magnesium bismuth oxide MgBiO₃ (R3̄, rhombohedral), biaxially strained by +1% in the (101̄0) plane by HISS (remark: without LO-TO splitting) → highest zone-center phonon 656 cm⁻¹
Al₄As₄InSb (R3m, rhombohedral), +1% biaxial strain in (112̄0), no Poisson relaxation by PET-OMAD-S (machine-learned potential) (remark: without LO-TO splitting) → highest zone-center phonon 353 cm⁻¹